Calculated properties

At the HSE06 level, a MoCo2Ni(100) slab in I-4m2 (5.3 Å thin film) shows a magnetic moment per atom of 1.06 μ_B/atom.
At the HSE06 level, a neutral vanadium-on-Ti antisite defect in TiV2Sn in P42/mmc (vs. pure elements, 32 atoms/cell) (remark: doubtful: it includes the strain energy of another functional's geometry) shows a formation energy E_f of -0.30 eV.
At the SevenNet-0 (machine-learned potential) level, Mo4Pd7Pt in C2 shows an atomic volume of 15.3 Å3/atom.
According to r2SCAN, the (100) surface of W2Mo9 in C2/m (9.6 Å film) has a work function Φ of 4.36 eV.
According to HSE06, a SrMgAg5(100) slab in I-4m2 (7.2 Å thin film) has a calculated band gap of 0.00 eV.
According to r2SCAN, TaCoP in Pnma has an atomic volume of 12.5 Å3/atom.
At the r2SCAN level, a Lu-on-Sr substitution (Lu_Sr) in cubic perovskite strontium metasilicate (1 of 8 replaced) shows a calculated maximum bandgap in the neighbourhood of the Fermi energy of 3.554 eV and a calculated HOMO-LUMO gap of 0.000 eV.
According to r2SCAN, an Ag3PSe4(100) slab in Pmn21 (15.7 Å thin film) has an electron affinity χ of 4.28 eV.
At the r2SCAN+rVV10 level, a neutral La vacancy (V_La) (site 2 of 2) in La2GeMoO8 in I-4 (24 atoms per supercell) shows a total magnetic moment per cell of 3 Bohr magnetons and a maximum local spin moment of 0.614 Bohr magnetons.
According to PBEsol, Cu2AlBS4 in C2 has a median optical transition energy of 5.621 eV.
According to PBEsol, an Au4Cu4In(100) slab in I4/m (4.0 Å thin film) (remark: doubtful) has a work function Φ of 5.02 eV.
At the DD-r2SCANH level, a Ge-on-Ga substitution (Ge_Ga) in LaGaOSe2 in Pca21 (1 of 8 replaced) shows a calculated HOMO-LUMO gap of 1.187 eV, a total magnetic moment per cell of 1 Bohr magnetons and a maximum local spin moment of 0.178 Bohr magnetons.